Within a dielectric-dependent hybrid + spin-orbit coupling, the junction between β-Ga0.75Al1.25O3 and β-AlGa0.75In0.25O3, strained to β-Ga2O3 (010) is found to have an electron barrier from the first layer into the second of -0.655 eV, a calculated first layer's gap of 6.367 eV and a calculated second layer's gap of 5.733 eV. the junction between ZnTe0.6875Se0.3125 and Al0.25In0.75As, strained to ZnTe0.6875Se0.3125 (110) was studied in HSE06 + spin-orbit coupling (remark: this method failed a lab check: barrier for electrons), where its electron barrier from the first layer into the second equals -0.829 eV. Al0.1875Ga0.8125P/Al0.375Ga0.625P on GaP(001) was studied in HSE06 + spin-orbit coupling, where its electron barrier from the first layer into the second equals -0.122 eV, its hole barrier from the first layer into the second equals 0.105 eV, its calculated first layer's gap equals 2.233 eV and its calculated second layer's gap equals 2.215 eV. the junction between Al0.4375In0.5625Sb and Al0.25In0.75Sb, strained to Al0.25In0.75Sb (001) was studied in HSE06 + spin-orbit coupling, where its electron barrier from the first layer into the second equals -0.199 eV, its hole barrier from the first layer into the second equals -0.041 eV, its calculated first layer's gap equals 0.769 eV and its calculated second layer's gap equals 0.529 eV. the junction between La0.5Y0.5Al0.5In0.5O3 and LaY0.25Al0.75O3, strained to SrTiO3 (001) was studied in a dielectric-dependent hybrid + spin-orbit coupling (remark: this method failed a lab check: barrier for electrons), where its electron barrier from the first layer into the second equals 0.245 eV. Within HSE06 + spin-orbit coupling, the junction between MgTe0.5625S0.4375 and Al0.875Ga0.125P0.0625Sb0.9375, strained to GaSb (110) (remark: this method failed a lab check: barrier for electrons) is found to have an electron barrier from the first layer into the second of 0.168 eV. the junction between AlP0.125As0.875 and Ge, strained to GaAs (110) was studied in HSE06 + spin-orbit coupling (remark: this method failed a lab check: barrier for electrons), where its electron barrier from the first layer into the second equals 0.034 eV. the junction between Al0.375Ga0.625P0.8125Sb0.1875 and GaAs0.75P0.125Sb0.125, strained to GaAs (001) was studied in HSE06 + spin-orbit coupling, where its electron barrier from the first layer into the second equals -0.054 eV, its hole barrier from the first layer into the second equals -0.369 eV, its calculated first layer's gap equals 1.608 eV and its calculated second layer's gap equals 1.185 eV. Within a dielectric-dependent hybrid + spin-orbit coupling, the junction between BiLuO3 and SrSnO3, strained to SrSnO3 (001) (remark: this method failed a lab check: barrier for electrons) is found to have an electron barrier from the first layer into the second of -0.885 eV. the junction between Hg0.0625Mg0.9375S0.75Se0.25 and Zn0.25Mg0.75S0.8125Se0.1875, strained to GaAs (110) was studied in HSE06 + spin-orbit coupling, where its electron barrier from the first layer into the second equals 0.172 eV, its hole barrier from the first layer into the second equals 0.096 eV, its calculated first layer's gap equals 3.512 eV and its calculated second layer's gap equals 3.780 eV. Within a dielectric-dependent hybrid + spin-orbit coupling, PbSnO3/La0.5Y0.5ScO3 on NdScO3(001) (remark: this method failed a lab check: barrier for electrons) is found to have an electron barrier from the first layer into the second of 2.610 eV. the junction between Ga0.5625In0.4375P and Ga0.1875Al0.8125As, strained to GaAs (001) was studied in HSE06 + spin-orbit coupling, where its electron barrier from the first layer into the second equals 0.022 eV, its hole barrier from the first layer into the second equals -0.010 eV, its calculated first layer's gap equals 1.955 eV and its calculated second layer's gap equals 1.967 eV.